SrPt2InSb (space group P21/m) | OFR2 | DOS within ~0.2 eV of E$_F$ 0.527 states/eV per atom
orthorhombic MgGeN$_2$, Mn incorporated on the Ge sublattice, on 1 of 8 sublattice sites | DFT (r2SCAN) | total spin moment m$_s$ of the cell 3 μB | largest on-site spin moment 2.742 μB
LiZnCl$_3$ (space group C2/m), 2D form, 2-layer | rVV10 | valence band maximum below the vacuum level 7.84 eV
Y3C (space group Immm), (010) surface, 9.9 Å film | DFT (r2SCAN) | DOS within ~0.2 eV of E$_F$ 0.861 states/eV per atom
YSeF (space group P4/nmm) | DFT (PBEsol) | bulk modulus 101 GPa
hexagonal BaTiO$_3$ (space group P6$_3$/mmc), S incorporated on the O sublattice (site 1 of 2), on 1 of 18 sublattice sites | DD-RSH-CAM | computed largest gap near E$_F$ 2.792 eV | computed electronic gap between occupied and empty levels 2.792 eV [measured: undoped BaTiO3 (tetragonal perovskite): band gap = 3.2 eV (approximate value)]
Nb$_2$CSSe (space group P3m1), 2D form, 3-layer | r2SCAN+D3(BJ) | cleavage energy E$_{cl}$ 0.60 J/m²
Ca$_3$Mg$_7$In$_4$ (space group P-1), Ba incorporated on the Ca sublattice (18-fold site), on 1 of 6 sublattice sites | DFT (r2SCAN) | substitutional energy -0.13 eV
Rh4Zn3Sb (space group I4/mmm) | DFT (PBEsol) | formation energy per atom -0.46 eV per atom
Hf$_2$SnS$_5$Se (space group Cm), 2D form, 2-layer | r2SCAN+D3(BJ) | cleavage energy E$_{cl}$ 0.32 J/m²
SeS2 (space group P1), Ga substituting for Se (site 1 of 2), 1 in 12 | rVV10 | total spin moment m$_s$ of the cell 1 μB | largest on-site spin moment 0.137 μB
ScAlO$_3$, (010)-oriented slab, slab thickness of about 8 Å, indexed in the ordered cell, Sc atoms nearest the surface replaced with In | DFT (PBEsol) | valence band maximum below the vacuum level 5.69 eV